{"formula": "aqueous [Ta(O2)2(OH)(H2O)3]", "case": "distorted dodecahedral, singlet, ligand bound by 4 O; ligand, in any protonation state: peroxide", "xc": "B3LYP-D4/C-PCM with no outer waters", "shortest bond length from Ta to the ligand's O [Å]": 1.982, "longest bond length from Ta to the ligand's O [Å]": 2.016, "bond length from Ta to hydroxide [Å]": 1.984, "shortest bond length from Ta to water [Å]": 2.244, "longest bond length from Ta to water [Å]": 2.290}